Simulation summary

tetragonal tungsten tantalum silicide (W3TaSi8) in P4/mmm by PET-OMAD-S (machine-learned potential) → GH 155.0 GPa, Young's modulus (Voigt–Reuss–Hill average) 371.2 GPa, C11 355.5 GPa, C12 128.5 GPa, C13 102.8 GPa, C33 468.5 GPa